We ran r2SCAN+rVV10 on Ga/Ta co-substituted rutile TiO$_{2}$ (1 Ga and 1 Ta per 8 f.u., each replacing one Ti) (stress-free Cm structure, most stable atomic arrangement found, ideal rutile cell setting (a ≤ b)) (remark: not checked against measurements; undoped rutile TiO2 comes out much too soft; includes local shifts around the defects) and found that its average polar displacement of Ti along a is 0.020 Å, its average b-axis polar displacement of titanium atoms is 0.020 Å and its mean polar displacement Δ_Ti along c is 0.029 Å.

When an anatase cell of 8 TiO$_{2}$ units with Zn occupying 1 of the Ti sites and 1 of the interstitial sites (most favorable arrangement found, P1 symmetry, no external stress, a ≤ b in the ideal anatase frame) is calculated with r2SCAN+rVV10 (remark: not checked against measurements; includes local shifts around the defects), the average polar displacement of Ti along a is 0.022 Å, the average b-axis polar displacement of titanium atoms is 0.021 Å and the mean polar displacement Δ_Ti along c is 0.014 Å.

When rutile TiO2 with 1 Al for Ti and 1 F for O in 8 formula units (lowest arrangement found, (110) film at +2% biaxial strain, space group P1, the ideal rutile cell's axes a ≤ b) is calculated with r2SCAN+rVV10 (remark: not checked against measurements; undoped rutile TiO2 comes out much too soft; includes local shifts around the defects), the average polar displacement of Ti along a is 0.001 Å, the average b-axis polar displacement of titanium atoms is 0.011 Å and the mean polar displacement Δ_Ti along c is 0.009 Å.

We ran PBEsol on anatase TiO2 with 1 Mg for Ti and 2 interstitial H in 16 formula units (lowest arrangement found, stress-free, space group P1, the ideal anatase cell's axes a ≤ b) (remark: not checked against measurements; includes local shifts around the defects) and found that its average polar displacement of Ti along a is 0.017 Å, its average b-axis polar displacement of titanium atoms is 0.003 Å, its mean polar displacement Δ_Ti along c is 0.002 Å and its ionic polarization P$_{ion}$ (nominal charges) is 2.1 μC/cm2.

When Lu-doped, O-deficient anatase TiO$_{2}$ (2 Lu_Ti + 1 V_O in 8 f.u.) (most favorable arrangement found, P1 symmetry, no external stress, a ≤ b in the ideal anatase frame) is calculated with LDA (remark: not checked against measurements; the anatase cell is probably only metastable; the anatase cell is partly reconstructed; an anion lies between two sites, so this means little; includes local shifts around the defects), the average polar displacement of Ti along a is 0.052 Å, the average b-axis polar displacement of titanium atoms is 0.001 Å, the mean polar displacement Δ_Ti along c is 0.054 Å and the ionic polarization P$_{ion}$ (nominal charges) is 15.0 μC/cm2.

When rutile TiO2 with 1 Al for Ti and 1 Sb for Ti in 8 formula units (lowest arrangement found, stress-free, space group Cm, the ideal rutile cell's axes a ≤ b) is calculated with PBEsol (remark: not checked against measurements; functionals disagree on whether it's polar; undoped rutile TiO2 comes out much too soft; includes local shifts around the defects), the average polar displacement of Ti along a is 0.008 Å, the average b-axis polar displacement of titanium atoms is 0.008 Å and the mean polar displacement Δ_Ti along c is 0.047 Å.

When CaTiO$_{3}$ perovskite ((001)-oriented film under -2% biaxial strain, space group Pm, pseudocubic axes with a ≤ b) is calculated with PBEsol (remark: not checked against measurements), the average polar displacement of Ti along a is 0.002 Å, the average b-axis polar displacement of titanium atoms is 0.000 Å and the mean polar displacement Δ_Ti along c is 0.104 Å.

When Ba-substituted perovskite SrTiO$_{3}$ (1 Ba on Sr sites per 4 formula units) ((001) film clamped to the lattice of SrVO3, space group Cmm2, pseudocubic axes a ≤ b) is calculated with r2SCAN+rVV10 (remark: not checked against measurements; for one orientation of the dopants; omits the quantum motion that keeps real SrTiO3 non-polar; includes local shifts around the defects), the average polar displacement of Ti along a is 0.000 Å, the average b-axis polar displacement of titanium atoms is 0.000 Å and the mean polar displacement Δ_Ti along c is 0.174 Å.

We ran PBEsol on rutile TiO$_{2}$ codoped with 1 Al_Ti and 1 F_O per 8 f.u. (most stable configuration found, (101)-oriented film pseudomorphic on MoO$_{2}$, P1 symmetry, axes of the ideal rutile cell) (remark: not checked against measurements; functionals disagree on how polar it is; for one orientation of the dopants; undoped rutile TiO2 comes out much too soft; includes local shifts around the defects) and found that its average polar displacement of Ti along a is 0.022 Å, its average b-axis polar displacement of titanium atoms is 0.081 Å and its mean polar displacement Δ_Ti along c is 0.056 Å.

We ran PBEsol on (Ga, Nb) co-doped SrTiO$_{3}$ perovskite (1 Ga and 1 Nb on Ti sites per 8 f.u.) (stress-free P1 cell, most stable ordering found, pseudocubic frame with a ≤ b ≤ c) (remark: not checked against measurements; omits the quantum motion that keeps real SrTiO3 non-polar; includes local shifts around the defects) and found that its average polar displacement of Ti along a is 0.038 Å, its average b-axis polar displacement of titanium atoms is 0.036 Å and its mean polar displacement Δ_Ti along c is 0.034 Å.

We ran r2SCAN+rVV10 on rutile TiO2 with 2 Al for Ti and 1 O vacancy in 16 formula units (lowest arrangement found, (110) film at -1% biaxial strain, space group Fmm2, the ideal rutile cell's axes a ≤ b) (remark: not checked against measurements; the rutile cell can't hold a distortion that may lower it; functionals disagree on how polar it is; for one orientation of the dopants; undoped rutile TiO2 comes out much too soft; includes local shifts around the defects) and found that its average polar displacement of Ti along a is 0.023 Å, its average b-axis polar displacement of titanium atoms is 0.023 Å and its mean polar displacement Δ_Ti along c is 0.000 Å.

We ran LDA on Al/Mo co-substituted rutile TiO$_{2}$ (2 Al and 1 Mo per 8 f.u., each replacing one Ti) (stress-free Imm2 phase, lowest-energy configuration sampled, parent rutile axes ordered a ≤ b) (remark: not checked against measurements; undoped rutile TiO2 comes out much too soft; includes local shifts around the defects) and found that its average polar displacement of Ti along a is 0.012 Å, its average b-axis polar displacement of titanium atoms is 0.012 Å and its mean polar displacement Δ_Ti along c is 0.000 Å.

We ran LDA on rutile TiO2 with 4 Ga for Ti and 2 O vacancies in 8 formula units (lowest arrangement found, stress-free, space group P1, the ideal rutile cell's axes a ≤ b) (remark: not checked against measurements; the rutile cell is probably only metastable; undoped rutile TiO2 comes out much too soft; includes local shifts around the defects) and found that its average polar displacement of Ti along a is 0.050 Å, its average b-axis polar displacement of titanium atoms is 0.069 Å, its mean polar displacement Δ_Ti along c is 0.081 Å and its ionic polarization P$_{ion}$ (nominal charges) is 8.9 μC/cm2.

When a (001) superlattice of perovskite SrTiO3 and LaAlO3 (1 and 1 cation planes in turn, stress-free, space group P4bm, pseudocubic axes a ≤ b) is calculated with r2SCAN+rVV10 (remark: not checked against measurements; omits the quantum motion that keeps real SrTiO3 non-polar), the average polar displacement of Ti along a is 0.000 Å, the average b-axis polar displacement of titanium atoms is 0.000 Å, the mean polar displacement Δ_Ti along c is 0.049 Å and the ionic polarization P$_{ion}$ (nominal charges) is 0.4 μC/cm2.

We ran LDA on anatase TiO$_{2}$ co-doped with 1 Mg on Ti and 2 F on O sites per 8 formula units (stress-free Cm phase, most stable arrangement tested, ideal anatase frame with a ≤ b) (remark: not checked against measurements; includes local shifts around the defects) and found that its average polar displacement of Ti along a is 0.017 Å, its average b-axis polar displacement of titanium atoms is 0.000 Å, its mean polar displacement Δ_Ti along c is 0.048 Å and its ionic polarization P$_{ion}$ (nominal charges) is 8.3 μC/cm2.

We ran r2SCAN+rVV10 on perovskite SrTiO3 ((110) film clamped to the lattice of CaRuO3, space group Imm2, pseudocubic axes a ≤ b) (remark: not checked against measurements; functionals disagree on whether it's polar; omits the quantum motion that keeps real SrTiO3 non-polar) and found that its average polar displacement of Ti along a is 0.016 Å, its average b-axis polar displacement of titanium atoms is 0.015 Å and its mean polar displacement Δ_Ti along c is 0.000 Å.